gas-phase electron-impact dissociative ionization e + Ru(C2H4)(CO) → Ru(C2H4)⁺ + CO + 2e by PBE0-D3(BJ)//ωB97X-D3(BJ) (remark: not checked against measurements; a ground state's spin is unsure) -> thermochemical onset at 0 K 8.84 eV
adsorbate-free Cu2O(111), ligand transfer O* + NbF5 → O-NbF4* + F*, which hands F to a top Cu atom (originally bonded to 1 O), 1.24 nm² cell by transition-state theory on r2SCAN+rVV10 (remark: not checked against measurements; a higher saddle may lie on the way; a ligand has nearly transferred in the adsorbed state; a lower path may exist; a spin crossing wasn't calculated; a surface atom is also pulled from its site; an electron probably moves on adsorption; its electronic state is in doubt; much of the barrier may be the way back from a partly reacted state; other bonds change too; the surface has already gained unpaired spins) -> log10 k (k in s⁻¹) at 150 °C, starting from the adsorbed state 4.0, log10 k (k in s⁻¹) at 250 °C, starting from the adsorbed state 5.9, log10 k (k in s⁻¹) at 350 °C, starting from the adsorbed state 7.2
AlN(10-10), with one NH2 on each top Al and one H on each top N, C atom (in CH5AlN; bonded to 3 H and Al) of the adsorbed product of the step N-AlMe2* + NH3 → N-AlMe(NH2)* + CH4 (earlier: AlMe3 monomer binds at N-H and loses Me as CH4), coverage 1.08 per nm² by r2SCAN ΔSCF on r2SCAN+rVV10 geometries (remark: not checked against measurements; the product may have lower forms) -> C 1s CLS (reference: C bonded to 3 H and Al in TMAl gas) -1.60 eV, initial-state component of the C 1s chemical shift with respect to C with one Al and 3 H neighbours in trimethylaluminium vapour -0.33 eV, final-state (screening) part of the C 1s shift (relative to C bonded to 3 H and Al in gaseous AlMe3) -1.27 eV
gaseous Ir(C2H5)F5 by ωB97M-V//ωB97X-D3(BJ) -> ground-state multiplicity 4
an extra Sn atom in amorphous SiOₓ with x = 1.5, mean over cells' lowest sites by r²SCAN (remark: not checked against measurements; the glass is a bond-switching model) -> (+/2+) CTL above the VBM 0.11 eV, (0/+) CTL above the VBM 1.30 eV
the aqueous cleavage of the In-N bond of In(OH)F(H2O)-NHIn(OH)2(H2O) (a cluster model of InN) by acid hydrolysis with H3O⁺, 3 further explicit waters, etchant at 1 mol/L, hydrolysis by B3LYP-D4/C-PCM (remark: this method missed its lab check; the metal has fewer neighbors than in many solids, so may react far more easily than its film; the metal may hold too few waters; ωB97M-V's barriers on metals are below measured ones; forms with a further bridge, which can be much lower, were left out) -> ΔG at 25 °C from the lower to the upper of the two points defining the ωB97M-V barrier 73.0 kJ mol⁻¹
rutile TiO2 with 1 Y for Ti and 1 Sb for Ti in 8 formula units, lowest arrangement found, stress-free, space group C2/m, the ideal rutile cell's axes a ≤ b by PBEsol on r2SCAN+rVV10 geometries (remark: this method missed its lab check) -> ion-clamped dielectric constant in the a direction 5.93, b-axis optical permittivity 5.93, cc component of the high-frequency dielectric tensor ε_∞ 6.72
InP, B interstitial by HSE06 (remark: a lower state may be missing; this method missed its lab check) -> most positive stable charge 3 e, minimum stable charge q_min 0.00 e